Computed values

* CsTi4Ge2Si2Te4 [No. 21]: the Boltzmann equation for a metal (on r²SCAN's electron-phonon coupling, with PBEsol's spin-orbit correction) r2SCAN electron mean free path at 300 K, including any spin-orbit correction 11.6 nm, ρph(300 K) from r2SCAN with any SOC correction 27.44 μΩ cm, r2SCAN resistivity of a square wire of width 8 nm at 300 K, including any spin-orbit correction 29.4 μΩ cm, τ_Drude (300 K, r2SCAN, SOC-corrected where applicable) 25.8 fs, ratio of the resistivity along the least conductive direction to that along the most conductive 118.35, electrical resistivity due to phonon scattering at 300 K along the least resistive direction 18.34 μΩ cm
* Hf-Al compound HfAl3 [No. 123]: the Boltzmann equation for a metal (on r²SCAN's electron-phonon coupling, with PBEsol's spin-orbit correction) r2SCAN electron mean free path at 300 K, including any spin-orbit correction 14.3 nm, phonon-limited electrical resistivity at 300 K 16.35 μΩ cm, r2SCAN resistivity of a square wire of width 8 nm at 300 K, including any spin-orbit correction 35.2 μΩ cm, τ_Drude (300 K, r2SCAN, SOC-corrected where applicable) 21.0 fs, r2SCAN electrical resistivity anisotropy ratio (max/min, including any SOC correction) 2.23, r2SCAN electron-phonon resistivity at 300 K in the lowest-resistivity direction, including any SOC correction 13.35 μΩ cm [expt.: HfAl3 (I4/mmm): resistivity = 16.8 μΩ cm (293 K)]
* MgRhIn [Fdd2]: phonons alone in r²SCAN, at 300 K r2SCAN electron mean free path at 300 K, including any spin-orbit correction 13.3 nm, ρph(300 K) from r2SCAN with any SOC correction 23.13 μΩ cm
* mercury indium telluride HgIn2Te2 [No. 11]: the Boltzmann equation for a metal (on r²SCAN's electron-phonon coupling, with PBEsol's spin-orbit correction) r2SCAN electron mean free path at 300 K, including any spin-orbit correction 3.5 nm, phonon-limited electrical resistivity at 300 K 72.28 μΩ cm, r2SCAN resistivity of a square wire of width 8 nm at 300 K, including any spin-orbit correction 84.6 μΩ cm, τ_Drude (300 K, r2SCAN, SOC-corrected where applicable) 4.1 fs, r2SCAN electrical resistivity anisotropy ratio (max/min, including any SOC correction) 1.24, r2SCAN electron-phonon resistivity at 300 K in the lowest-resistivity direction, including any SOC correction 63.97 μΩ cm